Calculations on Cᵢ in monoclinic zirconium dioxide (spin magnetic moments of 1 and 0 μB in charge states +3 and +2, respectively, metastable in charge state +2) with DD-r2SCAN (remark: one charge is never the lowest (negative U); the host also self-traps holes; such values missed their lab check) yield a vertical emission energy if radiative (hole capture at charge +2) of 1.11 eV and a vertical photoionization energy (hole release from charge +3) of 4.81 eV. Calculations on the Mg_{Si}-P_{C} associate in 4H-silicon carbide (on the quasi-cubic site of C and the quasi-cubic site of Si, net spin 2 μB at charge +1 and 1 μB at charge 0) with HSE06 (remark: the spin is unsure; such energies were too low in their lab check) yield a vertical emission energy if radiative (electron capture at charge +1) of 2.31 eV, a vertical photoionization energy (electron release from charge 0) of 3.06 eV, a vertical emission energy if radiative (hole capture at charge 0) of 0.08 eV and a vertical photoionization energy (hole release from charge +1) of 0.83 eV. Calculations on the Ge_{Si}-Pt_{Si} associate in c-silicon (spin-polarized, total moment 0 μB at charge state 0 and 1 μB at charge state -1) with DD-r2SCAN (remark: the spin is unsure; the pair isn't bound at some charges; such values missed their lab check) yield a vertical emission energy if radiative (electron capture at charge 0) of 0.12 eV, a vertical photoionization energy (electron release from charge -1) of 0.38 eV, a vertical emission energy if radiative (hole capture at charge -1) of 0.77 eV and a vertical photoionization energy (hole release from charge 0) of 1.03 eV. Calculations on the Y_{Al}-V_{O} associate in α-aluminum oxide (No. 167) (spin magnetic moments of 0 and 1 μB in charge states +2 and +1, respectively, metastable in charge state +2) with DD-r2SCAN (remark: such values missed their lab check) yield a vertical emission energy if radiative (electron capture at charge +2) of 4.41 eV, a vertical photoionization energy (electron release from charge +1) of 7.32 eV, a vertical emission energy if radiative (hole capture at charge +1) of 2.83 eV and a vertical photoionization energy (hole release from charge +2) of 5.74 eV. With DD-r2SCAN, we obtain for Ta on Ga's site in beta-Ga2O3 (C2/m) (on the Ga site with 6 O neighbours at a mean 2.00 Å, net spin 0 μB at charge +2 and 1 μB at charge +1) (remark: the host also self-traps holes; such values missed their lab check) a vertical emission energy if radiative (hole capture at charge +1) of 3.31 eV. With HISS, we obtain for C on O's site in HfZrO4 (Pc) (on the O site with 2 Hf + 2 Zr neighbours at a mean 2.19 Å, net spin 1 μB at charge +3 and 0 μB at charge +2) (remark: it has rearranged away from the named sites; the host also self-traps holes; such values missed their lab check) a vertical emission energy if radiative (hole capture at charge +2) of 2.34 eV and a vertical photoionization energy (hole release from charge +3) of 4.77 eV. Calculations on the Ti_{Hf}-Hᵢ associate in monoclinic hafnia (spin magnetic moments of 0 and 1 μB in charge states -1 and -2, respectively, metastable in charge state -2) with HSE06 (remark: one charge is never the lowest (negative U); the pair isn't bound at some charges; such energies were too low in their lab check) yield a vertical emission energy if radiative (electron capture at charge -1) of 0.13 eV and a vertical photoionization energy (electron release from charge -2) of 2.53 eV. With DD-r2SCAN, we obtain for Hg_{In} in bixbyite indium(III) oxide (No. 206) (In site type: 6 × O at mean 2.19 Å, spin polarization 1 μB at q = 0 and 0 μB at q = -1) (remark: such values missed their lab check) a vertical emission energy if radiative (electron capture at charge 0) of 0.62 eV and a vertical photoionization energy (electron release from charge -1) of 2.37 eV. Calculations on the V_{Si}-Hᵢ associate in low quartz (silicon dioxide) (spin-polarized, total moment 2 μB at charge state +1 and 1 μB at charge state 0) with HSE06 (remark: such energies were too low in their lab check) yield a vertical emission energy if radiative (electron capture at charge +1) of 1.22 eV and a vertical photoionization energy (hole release from charge +1) of 6.60 eV. Calculations on Al on C's site next to a vacancy of C in C (Fd-3m) (net spin 1 μB at charge -2 and 0 μB at charge -3) with DD-r2SCAN (remark: an unsure charge correction; such values missed their lab check) yield a vertical emission energy if radiative (electron capture at charge -2) of 1.76 eV, a vertical photoionization energy (electron release from charge -3) of 1.88 eV, a vertical emission energy if radiative (hole capture at charge -3) of 3.71 eV and a vertical photoionization energy (hole release from charge -2) of 3.83 eV.